First-principles data

Within r²SCAN, TiSnO4 (Cm) (at 300 K) is found to have a lattice thermal conductivity along the a axis within a single 100 nm grain of 5.2 W/m·K, a lattice thermal conductivity along the b axis within a single 100 nm grain of 6.6 W/m·K and a κL ∥ c (within one 100 nm grain) of 4.8 W/m·K.